Computed values

| Formula | Symmetry | Case | Method | Remark | Result |
|---|---|---|---|---|---|
| gaseous C2F5Br | - | name: bromopentafluoroethane | ωB97M-V without VV10//ωB97X-D3(BJ) | - | total dipole moment 0.73 D; rotationally averaged electronic polarisability in the static limit 7.71 Å^3 |
| NH2/H-terminated AlN(10-10) (one NH2 on each surface Al, one H on each surface N) | - | band of the C-H stretch of CH3 bonded to N (the highest in wavenumber of 3 such; 3 modes per cell) at the reacting site after the step N-H* + Hf(NMe2)4 → N-Hf(NMe2)3* + HNMe2, simulation cell of 0.9 nm² | r2SCAN+rVV10 | noisy force constants; the product may have lower forms | harmonic frequency ω of the band's lowest-frequency mode 3080 cm⁻¹; maximum harmonic wavenumber among the band's modes 3102 cm⁻¹ |
| H-terminated Si(001)-(2×1) | - | reaction GeH4(g) + H* → GeH3* + H2(g) (exchange with a surface group; the molecule's Ge atom gives one of its own H atoms to the leaving group, and takes the surface's) at a surface Si atom, surface supercell of 2.36 nm² | ωB97M-V//r2SCAN+rVV10 with a CCSD(T) cluster correction | not checked against measurements | ΔE‡ (from the adsorbed state) 2.24 eV; energy of the transition state above the separated reactants 1.98 eV; backward barrier from the adsorbed products 2.31 eV; effective energy barrier including the desorption step (largest climb from any state to any later state) 2.24 eV |
| 4H-SiC | - | point defect In_Si, 4H polytype, Si(h) site, q = -1, no phonon-carrier scattering, defect concentration 1×10²⁰ cm⁻³ | PBEsol (partly with r2SCAN force constants) + T-matrix and Boltzmann transport | the same calculation in r2SCAN missed its lab check on dopants that give free carriers; the defect's scattering is probably a little low; from a small supercell, whose images affect the defect strongly | average rate of phonon scattering by defects at 2 THz 1.4 ns⁻¹; average rate of phonon scattering by defects at 3 THz 18 ns⁻¹; average rate of phonon scattering by defects at 4 THz 430 ns⁻¹; average rate of phonon scattering by defects at 6 THz 95 ns⁻¹; average rate of phonon scattering by defects at 8 THz 69 ns⁻¹; average rate of phonon scattering by defects at 12 THz 72 ns⁻¹ |
| an isolated pair of neutral V and Tc atoms | - | lowest electronic state found, the interaction energy over the bare nuclei's repulsion | scalar-relativistic r2SCAN | not checked against measurements; r2SCAN's free V atom has a configuration that isn't the lowest in CCSD(T); r2SCAN's free Tc atom has a configuration that isn't the lowest in CCSD(T) | screening function φ(1.5 Å) -2.25e-05; screening function φ(1.6 Å) -0.000287 |
| h-BN | P63/mmc, no. 194 | point defect Ta_B | r2SCAN+rVV10 with HSE06 band edges | such peaks were too low in GaN | emission peak energy for radiative hole capture in charge state 0 2.53 eV |
| Ni(PF3)3 adsorbed on Al/Ni-terminated NiAl(110) precovered with 4.9 Al(CH3) per nm² | - | 1.64 nm² cell | optB88-vdW//rev-vdW-DF2 | the same calculation in rev-vdW-DF2 missed its lab check on clean surfaces | energy of formation from Ni(s), HF(g), PH3(g) and H2(g) -7.31 eV; adsorption energy penalty vs. the clean surface (positive = weaker binding) -0.10 eV |
| β-Ga2O3 | - | Al_Ga-O_i associate, charge +1, spin 1/2, on the Ga site with 6 O at a mean 2.00 Å, about C1 symmetry, nucleus: O with 3 Ga at 1.84 to 1.94 Å, 2.61 Å from the atom with the most spin | HSE06 hybrid DFT | - | ¹⁷O isotropic hyperfine coupling constant -6.02 MHz; ¹⁷O dipolar hyperfine coupling T (A∥ = a_iso + 2T) -3.84 MHz; oxygen-17 quadrupole coupling constant (QCC) 5.69 MHz; η 0.40; site spin magnetisation (Voronoi-cell integration) 0.019 electrons; PAW-sphere s spin population of the atom 0.001 electrons |